Q: What does r2SCAN meta-GGA give for V dissolved in TaC (space group Fm3̄m) (rich limits from the elemental reference phases or the onset of spontaneous vacancy formation, neglecting secondary compound phases) (remark: not checked against measurements)?
A: The equilibrium interstitial diffusion activation energy Q in the Ta-rich limit, measured from its lowest-energy site is 9.17 eV and the equilibrium interstitial diffusion activation energy Q in the C-rich limit, measured from its lowest-energy site is 9.80 eV.

Task: estimate the r2SCAN meta-GGA result for Ta dissolved in NbN (space group P6̄m2) (rich limits from the elemental reference phases or the onset of spontaneous vacancy formation, neglecting secondary compound phases) (remark: not checked against measurements; the whole cell distorts, so it may depend on the cell's size; this route is in doubt).
Answer: equilibrium interstitial diffusion activation energy Q in the Nb-rich limit, measured from its lowest-energy site 14.28 eV and equilibrium interstitial diffusion activation energy Q in the N-rich limit, measured from its lowest-energy site 16.93 eV

Q: What does PBEsol on r²SCAN geometries give for Ge dissolved in Ta₄N₅ (space group I4/m) (rich limits from the elemental reference phases or the onset of spontaneous vacancy formation, neglecting secondary compound phases) (remark: not checked against measurements; this route is in doubt)?
A: The equilibrium interstitial diffusion activation energy Q in the Ta-rich limit, measured from its lowest-energy site is 5.14 eV and the equilibrium interstitial diffusion activation energy Q in the N-rich limit, measured from its lowest-energy site is 6.55 eV.

Task: estimate the PBEsol on r²SCAN geometries result for Be dissolved in MoSi₂ (space group I4/mmm) (rich limits from the elemental reference phases or the onset of spontaneous vacancy formation, neglecting secondary compound phases) (remark: not checked against measurements; may not be converged with the cell's size; this route is in doubt).
Answer: equilibrium interstitial diffusion activation energy Q in the Mo-rich limit, measured from its lowest-energy site 5.24 eV and equilibrium interstitial diffusion activation energy Q in the Si-rich limit, measured from its lowest-energy site 4.34 eV

Q: What does r2SCAN meta-GGA give for Cd dissolved in NbC (space group Fm3̄m) (rich limits from the elemental reference phases or the onset of spontaneous vacancy formation, neglecting secondary compound phases) (remark: not checked against measurements; this route is in doubt)?
A: The equilibrium interstitial diffusion activation energy Q in the Nb-rich limit, measured from its lowest-energy site is 9.49 eV and the equilibrium interstitial diffusion activation energy Q in the C-rich limit, measured from its lowest-energy site is 9.55 eV.

Task: estimate the optB86b-vdW on r²SCAN geometries result for Fe dissolved in WSi₂ (space group I4/mmm) (rich limits from the elemental reference phases or the onset of spontaneous vacancy formation, neglecting secondary compound phases) (remark: not checked against measurements; may not be converged with the cell's size; this route is in doubt).
Answer: equilibrium interstitial diffusion activation energy Q in the W-rich limit, measured from its lowest-energy site 4.97 eV and equilibrium interstitial diffusion activation energy Q in the Si-rich limit, measured from its lowest-energy site 5.90 eV

Q: What does RPBE on r²SCAN geometries give for Be dissolved in Ni₃Si (space group Pm3̄m) (rich limits from the elemental reference phases or the onset of spontaneous vacancy formation, neglecting secondary compound phases) (remark: not checked against measurements)?
A: The equilibrium interstitial diffusion activation energy Q in the Ni-rich limit, measured from its lowest-energy site is 3.17 eV and the equilibrium interstitial diffusion activation energy Q in the Si-rich limit, measured from its lowest-energy site is 3.36 eV.

Task: estimate the optB86b-vdW on r²SCAN geometries result for In dissolved in ZrSi₂ (space group Cmcm) (rich limits from the elemental reference phases or the onset of spontaneous vacancy formation, neglecting secondary compound phases) (remark: not checked against measurements).
Answer: equilibrium interstitial diffusion activation energy Q in the Zr-rich limit, measured from its lowest-energy site 5.91 eV and equilibrium interstitial diffusion activation energy Q in the Si-rich limit, measured from its lowest-energy site 4.91 eV

Q: What does RPBE on r²SCAN geometries give for Rh dissolved in Mo₃Si (space group Pm3̄n) (rich limits from the elemental reference phases or the onset of spontaneous vacancy formation, neglecting secondary compound phases) (remark: not checked against measurements)?
A: The equilibrium interstitial diffusion activation energy Q in the Mo-rich limit, measured from its lowest-energy site is 6.48 eV and the equilibrium interstitial diffusion activation energy Q in the Si-rich limit, measured from its lowest-energy site is 6.22 eV.

Q: What does r2SCAN meta-GGA give for Ir dissolved in WN (space group Pm3̄m) (rich limits from the elemental reference phases or the onset of spontaneous vacancy formation, neglecting secondary compound phases) (remark: not checked against measurements)?
A: The equilibrium interstitial diffusion activation energy Q in the W-rich limit, measured from its lowest-energy site is 5.89 eV and the equilibrium interstitial diffusion activation energy Q in the N-rich limit, measured from its lowest-energy site is 6.84 eV.

Q: What does optB86b-vdW on r²SCAN geometries give for W dissolved in IrSi (space group Pnma) (rich limits from the elemental reference phases or the onset of spontaneous vacancy formation, neglecting secondary compound phases) (remark: not checked against measurements)?
A: The equilibrium interstitial diffusion activation energy Q in the Ir-rich limit, measured from its lowest-energy site is 3.75 eV and the equilibrium interstitial diffusion activation energy Q in the Si-rich limit, measured from its lowest-energy site is 4.43 eV.

Task: estimate the r2SCAN meta-GGA result for Cr dissolved in NiSi (space group Pnma) (rich limits from the elemental reference phases or the onset of spontaneous vacancy formation, neglecting secondary compound phases) (remark: not checked against measurements).
Answer: equilibrium interstitial diffusion activation energy Q in the Ni-rich limit, measured from its lowest-energy site 3.79 eV and equilibrium interstitial diffusion activation energy Q in the Si-rich limit, measured from its lowest-energy site 4.16 eV